First-principles data

| Formula | Symmetry | Theory | Compression modulus [GPa] |
|---|---|---|---|
| Ge3As2P | C2/m | r2SCAN | 25 |